We ran DFT-r2SCAN on triclinic WCaON2 [P1] and found that its calculated direct gap Eg,dir with spin-orbit coupling included is 2.89 eV. We ran r2SCAN+rVV10 on rhombohedral thallium magnesium mercury iodide Tl2MgHgI6 [R3] and found that its calculated direct gap Eg,dir with spin-orbit coupling included is 1.62 eV. When monoclinic rubidium thallium cadmium bromide RbTlCdBr4 [P21/m] is calculated with r2SCAN+rVV10, the calculated direct gap Eg,dir with spin-orbit coupling included is 3.88 eV. We ran r2SCAN+rVV10 on monoclinic calcium tin chloride CaSnCl4 [C2/m] and found that its calculated direct gap Eg,dir with spin-orbit coupling included is 3.28 eV. When tetragonal calcium mercury cadmium fluoride CaHgCdF6 [P42nm] is calculated with DFT-r2SCAN, the calculated direct gap Eg,dir with spin-orbit coupling included is 3.28 eV. When cubic strontium gold scandium oxide Sr2AuScO6 [Fm-3m] is calculated with DFT-r2SCAN, the calculated direct gap Eg,dir with spin-orbit coupling included is 1.92 eV. We ran r2SCAN+rVV10 on tetragonal cesium mercury chloride Cs4HgCl6 [P4/mnc] and found that its calculated direct gap Eg,dir with spin-orbit coupling included is 3.31 eV. When tetragonal BiYO2F2 [P-4m2] is calculated with DFT-r2SCAN, the calculated direct gap Eg,dir with spin-orbit coupling included is 3.08 eV.